Computed values

Al₃Ga₂CuY₃(10-10) slab [P-62m, #189], 12.0 Å film
functional: PBEsol
γ_surf: 1.43 J/m^2

BaSr2Fe2SnO9 [P-3m1]
functional: MACE-MPA-0 (machine-learned potential)
bulk modulus K: 128 GPa

Al₂SrH₂(11-20) slab [P-3m1, #164], 9.0 Å film
functional: HSE06
density of states within about 0.2 eV of the Fermi energy: 0.334 states/eV per atom

Ag₅ZrSc₄(110) slab [P4/mmm, #123], 9.5 Å film
functional: LDA
work function: 3.31 eV

Mo₂Ti, (110) slab, about 11 Å thick, with Ta for the outermost Ti
functional: HSE12s+SOC
work function: 4.70 eV

In₅P₂AsSb₂ [Imm2, #44]
functional: HISS
computed direct band gap: 0.464 eV
mh* (harmonic average over directions): 0.272 m0

KCuO [I4/mmm], Tl substituting for K, 1 in 12
functional: PBEsol
substitution energy E_sub: 1.51 eV

CuAgSr(100) slab [I-4m2, #119], 4.3 Å film
functional: HSE06
work function: 3.24 eV

LuLiRb₂Cl₆ [Fm-3m, #225], neutral point defect v_Cl, 40-atom cell
functional: HSE06
computed width of the largest electronic gap close to EF: 4.615 eV
computed ε(lowest unoccupied) − ε(highest occupied): 1.427 eV
cell spin magnetic moment: 1 μ_B
largest local spin magnetic moment μ_spin: 0.115 μ_B

CaOF [C2/m, #12], point defect N_O, 1 in 8
functional: rMS-RPBEl
remark: doubtful: it includes the strain energy of another functional's geometry
substitution energy E_sub: 3.15 eV

Sn2SiGe3 [Pmm2], Bi substituting for Ge (next to 2 Ge and 2 Si), 1 in 12
functional: PBEsol
density of states within about 0.4 eV of the Fermi energy: 0.212 states/eV per atom

AuV₈(101) slab [I4/mmm, #139], 8.7 Å film
functional: r2SCAN
computed bandgap energy: 0.00 eV

ZnSr₂Ba [P4mm, #99], neutral point defect v_Zn, 32-atom cell
functional: r2SCAN
mean outward displacement of first-shell atoms from the defect site: 0.063 angstrom
maximum atomic displacement in the host lattice: 0.068 angstrom

SrCa2Te3 [Immm], (010) surface, 16.1 Å film
functional: r2SCAN
E_vac − E_CBM: 2.64 eV

CsScS2 [R3m], neutral S vacancy (site 2 of 2), 28-atom cell, from the pure elements
functional: HSE06
remark: doubtful: it includes the strain energy of another functional's geometry
formation energy E_f: 4.77 eV

wurtzite InP [P63mc], Na substituting for In, 1 in 18
functional: r2SCAN
length of lattice vector a: 4.177 angstrom
cell length c: 6.873 angstrom
average distance from the dopant site to its 4 nearest neighbors: 2.706 angstrom
volume change per atom: 0.817 %